Task: estimate the r²SCAN+rVV10 result for ErTbRb$_{2}$Te$_{4}$ (P2/m).
Answer: shortest Er–Te bond length 3.07 angstrom, shortest Tb–Te bond length 3.10 angstrom and shortest Rb–Te bond length 3.60 angstrom